When the neutral Sb self-interstitial in Al₃In₃P₄Sb₂ [P1, triclinic] (48-atom supercell) is calculated with SOGGA11-X, the calculated largest eigenvalue gap in the neighborhood of the Fermi level is 2.028 eV, the calculated highest occupied to lowest unoccupied eigenvalue gap is 2.028 eV, the total spin moment m_s of the cell is 1 Bohr magnetons and the largest local spin magnetic moment μ_spin is 0.355 Bohr magnetons.
We ran HSE06 hybrid DFT on Zn incorporated on the Tl sublattice in In₂TlScCl₆ [R3, rhombohedral] (1 in every 4 substituted) and found that its calculated largest eigenvalue gap in the neighborhood of the Fermi level is 1.981 eV, its calculated highest occupied to lowest unoccupied eigenvalue gap is 1.334 eV, its total spin moment m_s of the cell is 1 Bohr magnetons and its largest local spin magnetic moment μ_spin is 0.202 Bohr magnetons.
We ran r²SCAN+SOC on a neutral interstitial N atom in PtRh₃ [Pm-3m, cubic] (supercell of 32 atoms, under platinum-rich conditions) and found that its ΔE_f is 1.54 eV.
When neutral Cu on the Pt site (next to 2 Cu and 10 Pt) in CuPt₈ [I4/mmm, tetragonal] (supercell of 27 atoms, under platinum-rich conditions) is calculated with r2SCAN meta-GGA, the ΔE_f is 0.21 eV.
When In2Al3P3Sb2 [R3m] is calculated with PET-OMAD-S (machine-learned potential), the bulk elastic modulus is 61 GPa.
When Ni substituting for Cr in CrTiWN3 [P3m1] (1 in 4) is calculated with r2SCAN meta-GGA, the density of states N(E) averaged over approximately E_F ± 0.4 eV is 0.348 states/eV per atom, the DOS spin polarization near E_F is 23.53 %, the total spin moment m_s of the cell is 6.684 Bohr magnetons and the largest local spin magnetic moment μ_spin is 2.382 Bohr magnetons.
We ran HISS on a neutral N vacancy (site 1 of 3) in WCaSr₂N₄ [Pmn2₁, orthorhombic] (32-atom supercell) and found that its calculated largest eigenvalue gap in the neighborhood of the Fermi level is 1.642 eV, its calculated highest occupied to lowest unoccupied eigenvalue gap is 1.094 eV and its total spin moment m_s of the cell is 1 Bohr magnetons.
We ran HSE06 hybrid DFT on the (001) facet of Ir₄BaGe₆ [I-42m, tetragonal] (9.0 Å thin film) and found that its calculated energy gap is 0.00 eV.
When VTi₂WO₈ [Cmmm, orthorhombic] is calculated with MACE-MPA-0 (machine-learned potential) (remark: not the ground state), the bulk elastic modulus is 187 GPa.
We ran mBEEF on the (100) facet of GaPd₂MgSr [I-4m2, tetragonal] (8.4 Å thin film) (remark: doubtful) and found that its density of states N(E) averaged over approximately E_F ± 0.2 eV is 0.508 states/eV per atom.
We ran r²SCAN+SOC on the (101) surface of PdZnIn4 [P4/mmm] (3.7 Å film) (remark: doubtful) and found that its work function is 4.13 eV.
We ran HSE06 hybrid DFT on the (11-20) surface of Cr3N [P6322] (6.9 Å film) and found that its density of states N(E) averaged over approximately E_F ± 0.2 eV is 0.449 states/eV per atom.